Computed values

compound & space group & system & theory & N$_p$↑ − N$_p$↓ in the atom's PAW sphere [electrons] \\
\hline
monoclinic HfO$_2$ & P2$_1$/c, no. 14 & silicon-tungsten pair ($\mathrm{Si_{Hf}}$–$\mathrm{W_{Hf}}$), charge 0, spin 1, about C1 symmetry, nucleus: O with 1 W at 2.05 Å and 2 Hf at 2.07 to 2.13 Å, 2.05 Å from the atom with the most spin & HSE06 & 0.011 \\
alpha-Al$_2$O$_3$ & - & platinum on the aluminum site ($\mathrm{Pt_{Al}}$), charge 0, spin 1/2, about C1 symmetry, nucleus: O with 3 Al at 1.86 to 2.04 Å and 1 Pt at 2.03 Å, 2.03 Å from the atom with the most spin & HSE06 & 0.015 \\
wurtzite AlN & - & silver on the aluminum site ($\mathrm{Ag_{Al}}$), charge 0, spin 1, about C1 symmetry, nucleus: N with 3 Al at 1.87 to 1.89 Å and 1 Ag at 2.17 Å, with the most spin & HSE06 & 0.318 \\
wurtzite GaN & - & beryllium-magnesium pair ($\mathrm{Be_{Ga}}$–$\mathrm{Mg_{Ga}}$), charge -1, spin 1/2, about C1 symmetry, nucleus: Be with 4 N at 1.79 to 1.83 Å, part of the defect, 1.83 Å from the atom with the most spin & HSE06 & -0.003 \\